Within r2SCAN+rVV10, an unsupported (210) thin film of brookite-phase TiO$_{2}$ with 4 cation layers (indices for (a, b, c) = (9.2, 5.4, 5.1) Å, 4 H$_{2}$O(ads) per 73 Å² on each side) (remark: not checked against measurements) is found to have a surface stress along the 5.12 Å cell edge (tensile positive) of 0.70 N/m, a surface stress τ transverse to the 5.12 Å unit-cell edge (τ > 0 tensile) of 0.74 N/m and an absolute shear surface stress along the 5.12 Å lattice vector of 0.04 N/m.